Compound & Space group & Case & Functional & Remark & Result \\
\hline
gas-phase reaction SnF4(OMe2) → SnF4 + Me2O & - & - & PBE0-D3(BJ) & not checked against measurements & bond dissociation enthalpy at 298 K 79.0 kJ/mol; reaction entropy at 298 K and 1 bar 148 J/(mol K) \\
O-vacancy defect in a-In-Ga-Zn-O of metal composition In:Ga:Zn = 1:4:1 (atomic) & - & mean of the values at the individual sites & HISS + transition-state theory with r²SCAN prefactors & a learned potential made the glass; not checked against measurements & log10 of the lowest-barrier hop's rate per second (charge +2, the vacancy moves, at 100 °C) 2.4; log10 of the lowest-barrier hop's rate per second (charge +2, the vacancy moves, at 250 °C) 5.5; log10 of the lowest-barrier hop's rate per second (charge +2, the vacancy moves, at 400 °C) 7.3 \\
a-SiO2 with a surface OH coverage of 4.1 per nm² & - & reaction OH* + aniline → NHPh* + H2O, A = 1.45 nm², P = 10 Pa & transition-state theory on r²SCAN+rVV10 & this method missed its lab check on sticking probabilities; one patch of a glass that a learned potential made; the slab has a lower form & Arrhenius activation energy of the reaction from the adsorbed state (250 °C) 1.68 eV; log10 of the prefactor of the reaction from the adsorbed state in s⁻¹ (250 °C) 11.9; log10 of the rate constant of the reaction from the adsorbed state in s⁻¹ (250 °C) -4.3; log10 of the reverse rate constant in s⁻¹ (250 °C) 10.7; log10 of the reaction probability per collision (250 °C) -11.7 \\
m-ZrO2 & - & Co-on-Zr substitution (CoZr) & r2SCAN & - & distance from the Co atom to its nearest neighbour, O (charge +3) 1.68 Å; displacement of the Co atom from the lattice site (charge +3) 0.63 Å; distance from the Co atom to its nearest neighbour, O (charge +2) 1.80 Å; displacement of the Co atom from the lattice site (charge +2) 0.44 Å; distance from the Co atom to its nearest neighbour, O (charge -3) 1.99 Å; displacement of the Co atom from the lattice site (charge -3) 0.39 Å \\
H⁻ formation from gaseous SnH3(NCO) by electron-induced ion-pair dissociation, leaving SnH2(NCO)⁺ & - & - & B2GP-PLYP-D3(BJ)//ωB97X-D3(BJ) & not checked against measurements & thermochemical threshold energy at 0 K 10.32 eV \\
zinc-blende SiGe & - & N-on-Si substitution (NSi), +1 charge state in the ordered alloy & r2SCAN & such values missed their lab check; one k-point can split like atoms by about 0.3 eV & initial-state Ge 2p binding-energy shift from the perfect crystal (mean over 4 atoms 2.1 Å from the defect's centre) 1.19 eV \\
bare Ag(111) following iodine adsorption, 4.6 × 10¹⁴ cm⁻² I added & - & removal of one surface atom as AgI(g), surface unit cell of 0.86 nm² & r²SCAN+rVV10 & not checked against measurements; an upper bound & removal energy (at the easiest site found, with any ligands taken from the surface) 3.93 eV \\
α-Al2O3 & R-3c & As-on-Al substitution (AsAl), charge +1, spin 1/2, about C3 symmetry, nucleus: Al with 6 O at 1.85 to 1.97 Å, 3.54 Å from the atom with the most spin, mean of 3 alike & HSE06 & this charge is never the stable one; the sign means little, as η is near 1 & quadrupole coupling eQVzz/h of ²⁷Al 2.01 MHz; field-gradient asymmetry η 0.94 \\
gaseous BHMe⁺ & - & singlet, cation of: hydrido(methyl)boron & ωB97X-D3(BJ) & - & zero-point energy 1.239 eV; lowest harmonic wavenumber 486 cm-1; highest harmonic wavenumber 3078 cm-1 \\
interstitial O in a stack of orthorhombic Hf0.5Zr0.5O2 between W(001) electrodes with 6.0 more O per nm² & - & 7.5×10¹³ defects/cm² in the electrode's outermost atomic layer at interface 2 & PBEsol & one site in one model; includes a wider rearrangement of the stack; only its sign was checked against measurements & shift of the electron barrier (positive if the effective work function rises) -0.04 eV \\
gaseous Ru(CO)(PH3) & - & name: carbonyl(phosphine)ruthenium & ωB97M-V//ωB97X-D3(BJ) & - & Ru 4d share of the extra electron's orbital in the relaxed anion 50 %; Ru 5s share of the extra electron's orbital in the relaxed anion 43 %; root-mean-square radius of the extra electron's orbital in the relaxed anion 1.9 Å \\
bare NiSi (010) substrate (Pnma axes, b < a, c) & - & Si atom (bonded to 4 Br) of intact adsorbed SiBr4, adsorbate coverage of 0.89 per nm² & r²SCAN+rVV10 & the thin slab distorts; the surface is metastable, as it has a lower form; at best metastable, as a reacted form is lower & shortest bond length Si-Br 2.19 Å; longest bond length Si-Br 2.24 Å; height above the adsorbate-free surface's top heavy atom 3.7 Å \\
gas-phase dissociative ionization e⁻ + AlMe(AsH3) → Al(AsH3)⁺ + CH3 + 2 e⁻ & - & - & PBE0-D3(BJ)//ωB97X-D3(BJ) & not checked against measurements & thermochemical threshold energy at 0 K 8.28 eV \\
silicon-doped HfO2 in the polar Pca2_1 phase, Si on 6.25% of cation sites & - & Hf30Si2O64 SQS (one configuration), (111) film strained biaxially by +1%, collective polarization reversal, anions crossing the cation planes, Pbcm-mediated & HSE06 on r²SCAN+rVV10 geometries & not checked against measurements & switching barrier 225.9 meV per formula unit \\
beta-Ga2O3 & - & Fe-on-Ga substitution (FeGa), 4i Wyckoff site, 6 O neighbours, mean distance 2.00 Å & HSE06 & this method missed its lab check on levels & zero phonon line (hole capture at charge -1) 3.76 eV; relaxation energy (hole capture at charge -1) 0.97 eV; mean phonon energy (hole capture at charge -1) 71 meV; lower bound on the Huang Rhys factor (hole capture at charge -1) 13.5; classical barrier to nonradiative capture (hole capture at charge -1) 2.03 eV; emission peak if radiative (hole capture at charge -1) 2.80 eV \\
am-In2O3 & - & In atom (bonded to 5 O; 3.90 Å from the defect) at interstitial H (charge -1; as H on metal; nearest metals In at 1.9 Å, In at 2.0 Å, In at 2.9 Å, In at 3.1 Å and In at 3.1 Å) & r2SCAN & not checked against measurements; a learned potential made the glass; usually not the lowest form at this charge; without the cell's charged background, about 0.2 eV higher per unit of positive charge; with the core hole its sign may differ & initial-state In 1s binding-energy shift (relative to its element's mean in the defect-free film) 0.55 eV; initial-state In 1s binding-energy shift (relative to the same atom without the defect) 0.10 eV \\
a-HfO2 with a surface OH coverage of 6.7 per nm² & - & reaction O-[C4H12NSi]* + MoCl5 → O-MoCl4* + [C4H12NSi]Cl at a full inhibitor layer of bis(dimethylamino)dimethylsilane (bound by SiMe2(NMe2)2 + H* → SiC4H12N* + C2H7N; 1.7 per nm²), 1.19 nm² surface unit cell & HSE06-D3(BJ)//r²SCAN+rVV10 & not checked against measurements; one patch of a glass that a learned potential made; other bonds change too & reaction energy (from the separated reactants to the adsorbed products) -1.46 eV; reaction energy (from the separated reactants to the separated products) -0.56 eV \\
titanium-doped HfO2 in the polar Pca2_1 phase, Ti on 6.25% of cation sites & - & Hf30Ti2O64 SQS (one configuration), (001) film strained biaxially by -1%, collective polarization reversal, anions crossing the cation planes, Pbcm-mediated & r²SCAN+rVV10 & - & mean travel of the anions relative to the cations 0.678 Å; effective charge of an anion over its travel -2.01 e \\
gaseous WF & - & - & PBE0-D3(BJ) & - & energy of the quartet relative to the sextet 62.4 kJ/mol \\
fluorine-on-oxygen substitutional defect in amorphous indium-gallium-zinc oxide (In:Ga:Zn molar ratio of 3:1:1) & - & O site whose first shell was In at 2.10, 2.18, 2.23 and 2.40 Å, electron chemical potential at the CBM, atomic chemical potentials set by ½F2 and ½O2 & HSE06 & a learned potential made the glass; not checked against measurements; one site in one model & formation energy (charge +1) -0.91 eV; formation energy (charge -1) 1.58 eV \\
reaction cyclo[CH2CH2CH2CHCH]* → cyclo[CH2CH2CHCHCH]* + H* on Si-terminated TaSi2(10-12) & - & - & RPBE//rev-vdW-DF2 & not checked against measurements & reaction energy (each species adsorbed separately) 0.18 eV \\
Cu adatom on the terminating Al layer of the C2/m CuAl(11-1) slab & - & top atoms rearranged to the lowest-energy geometry found in the as-cut cell, unit cell with β = 125° & r²SCAN + transition-state theory with r²SCAN vibrations & this method missed its lab check on pure metals' adatoms; its lowest form is Cu on Al's site plus Al adatom; a lower form of the defect may exist; this form of the face wouldn't be stable in equilibrium; the path runs obliquely to this direction & log10 of the defect's own diffusion coefficient in cm²/s at 300 °C (across [1-10]) -6.6; log10 of the surface mass-transport diffusivity δD in cm³/s at 100 °C (across [1-10], stoichiometric crystal) -24.8; log10 of the surface mass-transport diffusivity δD in cm³/s at 300 °C (across [1-10], stoichiometric crystal) -19.4; log10 of the surface mass-transport diffusivity δD in cm³/s at 400 °C (across [1-10], stoichiometric crystal) -17.9 \\
B19 MoRh & - & - & RPBE & not checked against measurements; the phonons aren't converged; the lattice has imaginary phonons at 295 K in one or more functionals & electron-phonon coupling constant λ 0.569; transport electron-phonon coupling constant λ_tr (along a) 0.591; transport electron-phonon coupling constant λ_tr (along b) 0.618; transport electron-phonon coupling constant λ_tr (along c) 0.476; logarithmic average phonon energy ω_log 18.2 meV \\
C54 TiSi2 & - & Sb-on-Si substitution (SbSi) & RPBE & not checked against measurements & lowest principal value of the elastic dipole (positive if it expands the crystal) 8.2 eV; middle principal value of the elastic dipole (positive if it expands the crystal) 8.6 eV; highest principal value of the elastic dipole (positive if it expands the crystal) 9.5 eV \\